Simulation summary

- La2Ni4GeP3 (space group P4mm): DFT-r2SCAN interband contribution to ε2 at 3 eV 11, interband contribution to ε2 at 5 eV 9.8
- Y2TiIr3Si4 (space group P-4m2): DFT-r2SCAN interband contribution to ε2 at 0.5 eV 59, interband contribution to ε2 at 0.75 eV 39, interband contribution to ε2 at 1 eV 29, interband contribution to ε2 at 1.25 eV 19, interband contribution to ε2 at 1.5 eV 22, interband contribution to ε2 at 2 eV 15
- Ti3Mn2Ag (space group P4/mmm): DFT-r2SCAN interband contribution to ε2 at 0.5 eV 55, interband contribution to ε2 at 0.75 eV 37, interband contribution to ε2 at 1 eV 31, interband contribution to ε2 at 1.25 eV 33, interband contribution to ε2 at 1.5 eV 30, interband contribution to ε2 at 2 eV 29
- La6CTe5 (space group C2/m): r2SCAN+rVV10 interband contribution to ε2 at 3 eV 5.0, interband contribution to ε2 at 5 eV 9.7